{"formula": "cubic cesium magnesium fluoride", "sg": "Pm-3m, #221", "case": "In dopant on a Mg site, with 12.5% indium", "xc": "DFT (PBEsol)", "net spin moment of the cell [μB]": 1, "largest spin moment on one atom [μB]": 0.330}
{"formula": "monoclinic Ru2Sb2TeS", "sg": "P21, #4", "case": "(001) slab, 12.0 Å slab", "xc": "hybrid DFT (HSE06)", "ionization energy [eV]": 4.22}